DFT results

According to r2SCAN with HSE06 band edges, a Fe interstitial (Feᵢ) in FeSi-type ruthenium monosilicide (P2₁3) (remark: an unsure finite-size correction; a lower state may be missing; spin-orbit coupling matters here, and is left out; less sure for a partly filled d or f shell; a charge may not be stable; this method missed its lab check) has an ε(1+/2+) − Ev of 0.32 eV, an Ec − ε(1+/2+) of 0.43 eV, an ε(0/1+) − Ev of 0.35 eV, an Ec − ε(0/1+) of 0.39 eV, an ε(1−/0) − Ev of 0.56 eV and an Ec − ε(1−/0) of 0.18 eV.
At the HISS level, a C interstitial (Cᵢ) in beta-trisilicon tetranitride (overall spin moment 0 μB when the defect charge is +2, 1 μB when it is +1) (remark: this method missed its lab check) shows an ε(1+/2+) − Ev of 1.22 eV and an Ec − ε(1+/2+) of 5.41 eV.
According to G0W0 from r2SCAN + r2SCAN relaxation energies, a Nb dopant on a Si site (Nb_Si) in zinc blende GeSi (remark: less sure for a partly filled d or f shell; a charge may not be stable; not converged with the cell's size; not checked against measurements) has an ε(0/1+) − Ev of 0.20 eV.
According to dielectric-dependent range-separated hybrid r2SCAN, h-BN (monolayer, free-standing), defect: Cl_N (remark: such values missed their lab check) has an ε(1+/2+) − Ev of 0.94 eV, a defect level ε(+2/+1) with respect to the vacuum level of -6.91 eV, an ε(0/1+) − Ev of 1.43 eV, a defect level ε(+1/0) with respect to the vacuum level of -6.41 eV, an ε(1−/0) − Ev of 6.69 eV and a defect level ε(0/-1) with respect to the vacuum level of -1.15 eV.
According to HSE06 hybrid DFT, a Pt dopant on a W site (Pt_W) in 2H-tungsten(IV) selenide (P6₃/mmc) (remark: spin-orbit coupling matters here, and is left out; not converged with the cell's size; less sure for a partly filled d or f shell) has an ε(0/1+) − Ev of 0.22 eV and an Ec − ε(0/1+) of 1.29 eV.
At the G0W0 from r2SCAN + r2SCAN relaxation energies level, Ni on Mg's site in MgO (Fm-3m) (remark: less sure for a partly filled d or f shell; the host's gap may be too narrow; not converged with the cell's size; not checked against measurements) shows an ε(1+/2+) − Ev of 1.64 eV.
At the HSE06 hybrid DFT level, a Bi dopant on an In site (Bi_In) in InAs (indium monoarsenide) (remark: spin-orbit coupling matters here, and is left out; a charge may not be stable; a lower state may be missing; this method missed its lab check) shows an ε(1+/2+) − Ev of 0.17 eV and an Ec − ε(1+/2+) of 0.26 eV.
According to r2SCAN with HSE06 band edges, a Cr interstitial (Crᵢ) in ferroelectric orthorhombic hafnium(IV) oxide (remark: a lower state may be missing; less sure for a partly filled d or f shell; the host's gap may be too narrow) has an ε(0/1+) − Ev of 4.76 eV and an Ec − ε(0/1+) of 1.32 eV.
At the HSE06 hybrid DFT level, a W dopant on a Zr site (W_Zr) in HfZrO₄ (hafnium zirconate) (P2₁) (chemically ordered alloy) (remark: spin-orbit coupling matters here, and is left out; less sure for a partly filled d or f shell; a charge may not be stable; the carriers may be the host's own; the host's gap may be too narrow) shows an ε(4−/3−) − Ev of 5.49 eV and an Ec − ε(4−/3−) of 0.25 eV.
At the DD-r2SCAN level, Bi on Si's site next to a vacancy of Si in diamond cubic Si (Fd-3m) (net spin 2 μB at charge +1 and 1 μB at charge 0) (remark: the spin is unsure; may be a broken-symmetry spin state) shows an ε(0/1+) − Ev of 0.13 eV and an Ec − ε(0/1+) of 1.02 eV.
According to r2SCAN+rVV10 with HSE06 band edges + a polaron self-interaction correction, an Ag dopant on an In site (Ag_In) in InP (indium monophosphide) (remark: less sure for a partly filled d or f shell; may be too deep) has an ε(2−/1−) − Ev of 0.86 eV and an Ec − ε(2−/1−) of 0.55 eV.
At the G0W0 from r2SCAN + r2SCAN relaxation energies level, a Hf dopant on a Si site (Hf_Si) in sinoite (disilicon dinitride oxide) (remark: spin-orbit coupling matters here, and is left out; less sure for a partly filled d or f shell; the host's gap may be too narrow; not converged with the cell's size; not checked against measurements) shows an ε(2−/0) − Ev of 6.00 eV.